Q: What does PBEsol on r2SCAN geometries give for a tin-for-tantalum substitution in NTa in P-6m2, hexagonal (remark: not checked against measurements)?
A: The dissolution energy of Sn with elemental bulk Sn and Ta as reference states is 5.12 eV.

Task: estimate the rev-vdW-DF2 result for a 4-atom Nb cluster on a free monolayer of MoS2, with one top S in 16 missing (unreacted with the surface) (remark: the same calculation in r2SCAN+rVV10 missed its lab check; rests on an intact structure that is metastable against reacting with the surface; the flat form isn't level).
Answer: ΔE(upright or heaped − flat-lying) 0.49 eV

Task: estimate the B2GP-PLYP-D3(BJ)//ωB97X-D3(BJ) result for the gas-phase ion-pair formation e⁻ + MgH(NiPr2) → MgH⁻ + NiPr2⁺ (rearranged) + e⁻ (remark: not checked against measurements).
Answer: E_th (thermochemical, 0 K) 7.00 eV

Task: estimate the HSE06 on r2SCAN geometries result for an O atom (bonded to 3 In and 1 Zn at 2.05 to 2.57 Å) in amorphous ternary oxide containing indium and zinc in a mole ratio of 2 to 1 (no defects, quench #4) (remark: such values missed their lab check; a learned potential made the glass).
Answer: ¹⁷O C_Q -3.57 MHz

Task: estimate the r2SCAN result for the (011) twin boundary in MnP-type NiSi with interstitial O (most stable interstitial site that displaces no host atom, one solute atom per 0.66 nm²) (remark: not checked against measurements).
Answer: segregation energy from its most stable form, which pushes one Ni off its site into an interstice, in bulk NiSi (negative if bound) -0.36 eV

Task: estimate the optB88-vdW//rev-vdW-DF2 result for SiH2Cl2 adsorbed on Si-terminated C54-TiSi2(111) precovered with 10.3 CH3 per nm² (1.36 nm² cell) (remark: the same calculation in rev-vdW-DF2 missed its lab check on clean surfaces; the surface itself rearranges; the layer rearranges into a lower form than its reference; an adsorbed state may be short-lived; the layer has a lower arrangement that the search missed; may include a further rebuilding of the surface).
Answer: adsorption energy, with more negative values meaning stronger binding -0.37 eV

Q: What does HSE06 give for sodium on a lattice site in cubic diamond (C) (spin state with total moment 0 μB for defect charge +1 and 1 μB for defect charge 0, metastable form of the defect at charge 0) (remark: the spin is unsure; may be a broken-symmetry spin state; such values missed their lab check)?
A: The PL FWHM (0 K, electron capture, initial charge +1) is 0.13 eV and the FWHM at 0 K of the luminescence from hole capture by a centre of charge 0 is 0.18 eV.

Task: estimate the LAK on r2SCAN geometries result for an O atom (bonded to 1 In, 1 Ga and 1 Zn; 3.92 Å from the defect) at interstitial H (charge +1; as a hydroxyl; nearest metals Zn at 2.4 Å, Zn at 2.5 Å, In at 2.6 Å, Ga at 2.6 Å and Ga at 2.8 Å) in a-In–Ga–Zn–O with cation ratio In:Ga:Zn = 4:1:1 (remark: such values missed their lab check; a learned potential made the glass).
Answer: ¹⁷O C_Q 4.85 MHz

Task: estimate the RPBE//rev-vdW-DF2 result for the reaction (Cp)* → cyclo[CCHCHCHCH]* + H* on Mo/Si-terminated tetragonal MoSi2(110).
Answer: forward activation barrier from the adsorbed reactant 0.93 eV

Task: estimate the HSE06-D3(BJ)//r2SCAN+rVV10 result for the etch step (*O)2SiF2 + HF(g) + HF(g) → (*O)SiF3 + *OH + HF(g) (HF breaking the Si-O back bond, with a second HF as the proton's relay; once the site has reacted with 1 HF) on α-cristobalite SiO2(101) with 4.9 NH2 per nm² (1.63 nm² cell) (remark: not checked against measurements; the surface is metastable, as it has a lower form).
Answer: total binding energy of the two coadsorbed reactants relative to the free molecules and surface (negative if bound) -1.25 eV, energy of reaction for infinitely separated reactants and products -0.16 eV, reaction energy from separated reactants to separated products at the most favorable site found -0.40 eV and energy change on forming the adsorbed products from the separated reactants -0.61 eV

Q: What does r2SCAN give for the complex formed by a silicon-for-gallium substitution and a nitrogen-for-phosphorus substitution in zinc-blende GaP (charge 0, C3v symmetry, atom: the defect's Si, with 1 N and 3 P as neighbours)?
A: The ω_E (stiffest axis, all other atoms clamped) is 385 1/cm, the second-highest vibrational wavenumber from the single-atom partial Hessian (all other atoms frozen) is 337 1/cm and the Einstein wavenumber along the softest principal axis (all other atoms fixed) is 337 1/cm.

Task: estimate the r2SCAN on HSE06 geometries result for Y on La's site in hexagonal La2O3 in P-3m1 (charge +1, spin 1/2, about C1 symmetry, nucleus: La with 7 O at 2.32 to 2.80 Å, 2.8 Å from the atom with the most spin) (remark: the isotropic part lacks core polarization).
Answer: ¹³⁹La isotropic hyperfine coupling constant -18.4 MHz and axial component T of the ¹³⁹La A-tensor (A∥ = a_iso + 2T) 0.41 MHz

Q: What does HSE06 give for the complex formed by the copper interstitial and a lutetium-for-hafnium substitution in baddeleyite-type HfO2 (charge -1, spin 1/2, about C1 symmetry, nucleus: Hf with 7 O at 2.03 to 2.28 Å, 4.31 Å from the atom with the most spin) (remark: hardly checked against measurements for such a metal; this charge is never the stable one; the orbital term is left out, and may be large; the isotropic part lacks core polarization)?
A: The smallest-magnitude principal value of the ¹⁷⁷Hf hyperfine tensor is 39.6 MHz, the ¹⁷⁷Hf A-tensor eigenvalue of intermediate magnitude is 40.4 MHz and the principal component of A(¹⁷⁷Hf) with the largest absolute value is 43.5 MHz.

Q: What does transition-state theory on HSE06-D3(BJ)//r2SCAN+rVV10 give for the reaction H(g) + NH2* → NH* + H2(g) (abstraction by a radical) at a surface Si atom on otherwise H-covered 3C-SiC(001)-2×1 (next to an H-covered Si atom, in-plane cell area 1.52 nm²) (remark: r2SCAN+rVV10 missed its lab check on barriers; an electron probably moves on adsorption; the surface has already gained unpaired spins)?
A: The base-10 logarithm of the rate constant (s⁻¹) at 1100 °C, with the adsorbed state as the initial state is 10.5, the base-10 logarithm of the rate constant (s⁻¹) at 1350 °C, with the adsorbed state as the initial state is 11.1 and the base-10 logarithm of the rate constant (s⁻¹) at 1600 °C, with the adsorbed state as the initial state is 11.5.

Task: estimate the LAK with a full core hole on r2SCAN geometries result for an O atom (neighbours Ga at 1.89 Å (which has 4 O), Zn at 2.06 Å (6 O), Ga at 2.12 Å (5 O), In at 2.14 Å (5 O)) in a-In–Ga–Zn–O with cation ratio In:Ga:Zn = 3:1:2 (quenched sample no. 6, free of defects, convolved with a 1 eV broadening function, energies calibrated on the observed peak of ZnO) (remark: not checked against measurements; a learned potential made the glass).
Answer: maximum cross-section σ_max of the 1st of 3 O K-edge absorption peaks 1.03 Mb, σ_peak (O K-edge, 2nd of 3 peaks) 0.89 Mb and photoabsorption cross-section σ at the 3rd of 3 O K-edge peaks 0.39 Mb

Task: estimate the HSE06 on r2SCAN geometries result for a Ga atom (with a share of the trapped electrons; neighbours O at 1.84, 1.91 and 2.04 Å; nearest metal Zn at 2.41 Å; 4.08 Å from the defect) at interstitial H (charge -1; as a hydroxyl; nearest metals Zn at 2.2 Å, Ga at 2.5 Å, Zn at 2.5 Å, Zn at 2.7 Å and Ga at 3.0 Å) in amorphous ternary oxide containing gallium and zinc in a mole ratio of 1 to 1 (remark: such values missed their lab check; a learned potential made the glass; metals trap two of the electrons).
Answer: ⁷¹Ga quadrupole coupling constant (C_Q) -27.7 MHz and η_Q 0.86

Q: What does r2SCAN give for Ge2Ti (0 0 1) in Fddd, orthorhombic (C54, axes ordered b < a < c, slab thickness 17.5 Å, relaxed in 1×1, both surfaces Ti and Ge terminated from a cut between layers 2.19 Å apart, Ge at a depth of 2.27 Å relative to the outermost atom) (remark: the slab may have begun to change phase, so it may depend on the thickness)?
A: The vertical shift from the bulk lattice site (positive towards the vacuum) is 0.05 Å, the in-plane displacement from the bulk position is 0.06 Å, the Bader charge is -0.65 e and the d_min(Ge-Ti) is 2.565 Å.

Task: estimate the HSE06 result for a bismuth-for-phosphorus substitution in B3 AlP (using elemental reference phases for the atomic chemical potentials) (remark: not checked against measurements).
Answer: formation energy ΔE_f with the Fermi level at the center of the bandgap 2.22 eV, stable charge state q at midgap E_F 0.00 e, formation energy E_f of the defect with charge +1 for a Fermi level at the top of the valence band 2.00 eV and formation energy E_f of the defect with charge 0 for a Fermi level at the top of the valence band 2.22 eV

Task: estimate the ωB97M-V/SMD//B3LYP-D4 result for the wet-etch step in which HF in water breaks the Ti-O bond of the TiO2 cluster model Ti(OH)3-OTi(OH)3 (3 additional explicit waters, etchant concentration 1 mol/L, via initial coordination of the entering group to the metal) (remark: this method missed its lab check; includes the metal's uptake of water; the metal may hold too few waters; forms with a further bridge, which can be much lower, were left out).
Answer: electronic complexation energy (reactant complex minus separated reactants) -87.3 kJ/mol, electronic energy of TS1 (Ti–F bond formation and H transfer) relative to the separated reactants -61.6 kJ/mol, ΔE_el of the intermediate vs. separated reactants (scissile bond intact, new non-aqua ligand on the metal) -122.3 kJ/mol, electronic energy of TS2 (Ti-O bond cleavage) relative to the separated reactants -82.7 kJ/mol and relative electronic energy of the product complex (separated reactants set to zero) -82.5 kJ/mol

Q: What does optB88-vdW//rev-vdW-DF2 give for the dissociation of adsorbed Al(N(CH3)3) into adsorbed Al and adsorbed N(CH3)3 on the Al-terminated NiAl(100) surface (remark: this method puts whole depositions too far uphill)?
A: The reaction energy E_rxn, non-interacting separate adsorbates is 0.00 eV.

Q: What does r2SCAN give for an O atom (bonded to 4 Zn; 3.51 Å from the defect) at interstitial H (charge -1; as a hydroxyl; nearest metals Zn at 2.5 Å, Zn at 2.5 Å, Zn at 3.3 Å, Zn at 3.4 Å and Zn at 3.6 Å) in amorphous ternary oxide containing gallium and zinc in a mole ratio of 1 to 5 (remark: such values missed their lab check; a learned potential made the glass; it may ionize in a larger cell; metals trap two of the electrons, and in HSE06 such forms are almost never as stable as charge +1)?
A: The ¹⁷O C_Q is 1.85 MHz and the η_Q is 0.66.

Task: estimate the RPBE//rev-vdW-DF2 result for SiH(CH3)3* dissociation into SiH(CH3)2* and CH3* on F-precovered Ru(0001) (11.8 F/nm²) (1.02 nm² of surface per periodic cell) (remark: only an estimate, as no saddle converged; the clean surface's value is doubtful).
Answer: change in transition-state energy from the clean surface, with both energies relative to the gas 1.14 eV

Q: What does r2SCAN give for GaSb (F-43m) with S on 6.25% of the Sb sites (1.1×10²¹ cm⁻³) (periodic array of neutral dopants, at the undoped r2SCAN+rVV10 lattice, no spin-orbit coupling) (remark: not checked against measurements; the sampled k-points may miss some valleys)?
A: The E_F − E_C (undoped host with the same number of electrons in jellium) is 0.645 eV.

Task: estimate the r2SCAN-D4/SMD//B3LYP-D4 with no outer waters result for the aqueous half-reaction [VOF(OH)2] + 2 H2O + H⁺ + e⁻ ⇌ [VOF(OH)(H2O)3] (remark: the same calculation in ωB97M-V/SMD missed its lab check; the method's mean absolute error on like measurements is 0.26 V).
Answer: standard electrode potential vs SHE -0.05 V

Q: What does PBE0-D3(BJ)/SMD//B3LYP-D4 give for the aqueous oxidation of the Si-Si bond of SiH(OH)-SiH2 in the ring SiH(OH)(SiH2)3 (a cluster model of amorphous silicon) by H2O2 (3 extra explicit H2O, [etchant] = 1 M, multistep oxidation pathway) (remark: this method missed its lab check; in ωB97M-V/SMD it lies below a neighboring minimum, so is no barrier from that side)?
A: The activation free energy ΔG‡ from the isolated reactants to TS1 at 25 °C (H transfer with formation of the Si-O bond) is 51.7 kJ/mol.

Task: estimate the transition-state theory on r2SCAN+rVV10 result for one H2O molecule in vitreous ZnSnO3 (at one cell's bottleneck, in a ring of 3 Sn, 2 Zn and 5 O atoms, centred 1.67 Å from the nearest atom of the undisturbed glass, closest contact H to O 1.27 Å) (remark: not checked against measurements; a learned potential made the glass; bonds of the glass change; may hold only below about 10^5 Pa; for the intact gas, which may also react with the glass; uncertain by an order of magnitude or more; a real film may be far more permeable).
Answer: log10 permeability coefficient (mol m⁻¹ s⁻¹ Pa⁻¹) for that cell at 25 °C, dilute gas -59.9

Q: What does r2SCAN-D4//ωB97X-D3(BJ) give for the Cl⁺ + NbCl4(py) + 2 e⁻ channel of gas-phase electron-impact ionization of NbCl5(py) (py: pyridine) (remark: not checked against measurements)?
A: The E_th (thermochemical, 0 K) is 16.22 eV.

Q: What does HISS give for a germanium-for-magnesium substitution in MgO in Fm-3m, cubic (net spin moment: 1 μB for charge +1, 0 μB for charge 0) (remark: one charge is never the lowest (negative U); this method missed its lab check)?
A: The trap level E_t − E_v (+/0) is 4.33 eV and the trap depth E_c − E_t (+/0) is 3.48 eV.

Task: estimate the ωB97M-V/SMD//B3LYP-D4 result for the intermediate in the aqueous oxidation of the Ge-Ge bond of Ge(GeH3)2(OH)-GeH3 (a cluster model of germanium) by H2O2 with HF (3 further explicit waters, etchant at 1 mol/L, its parts already together, multistep oxidation; at this point: adduct).
Answer: Wiberg bond index (WBI) for the Ge-Ge bond to the departing group 0.96, IAO charge on the central Ge atom 0.39 e and partial charge on the leaving germanium from intrinsic atomic orbital analysis 0.30 e

Task: estimate the r2SCAN result for a Ga dangling bond back-bonded to three N atoms near the interface of SiO2 on the polar faces of GaN (0.7 Å into the GaN from interface 1, the Ga face, (0001), of GaN against SiO2, total charge 0, reaction: Ga• + H2S → Ga-SH + H) (remark: one path at one site in one model; the released atom ends up bonded, not free; not checked against measurements).
Answer: IS energy referenced to the separated reactants, neutral dangling bond and gas-phase H2S 0.07 eV and final-state energy relative to the isolated neutral dangling bond and gas-phase H2S 0.74 eV

Q: What does HSE06 give for the complex formed by a zirconium-for-aluminum substitution and a zinc-for-aluminum substitution in α-Al2O3 in R-3c, rhombohedral (charge +1, spin 1/2, about C1 symmetry, nucleus: O with 3 Al at 1.86 to 1.94 Å and 1 Zn at 2.20 Å, 2.7 Å from the atom with the most spin)?
A: The ¹⁷O isotropic hyperfine coupling constant is -4.25 MHz, the A_dip(¹⁷O) (A∥ = A_iso + 2A_dip) is -4.65 MHz, the ¹⁷O NQCC is 2.58 MHz, the quadrupolar asymmetry parameter η_Q is 0.27, the ∫(ρ↑ − ρ↓) dV over the atom's Voronoi cell is 0.025 electrons and the net s-electron spin within the atom's projector augmented-wave sphere is 0.001 electrons.

Q: What does PBEsol give for polar orthorhombic (Pca21) HfO2 with Sr on 3.12% of the cation sites and compensating vacancies on 1.56% of the O sites (clamped to the polar phase's (001) plane at +2% biaxial strain, in its own lowest orientation, one quasi-random Hf31SrO63 cell) (remark: not checked against measurements)?
A: The minimum pseudocubic lattice parameter is 4.968 Å, the second-longest pseudocubic lattice parameter is 5.123 Å and the longest edge of the pseudocubic cell is 5.345 Å.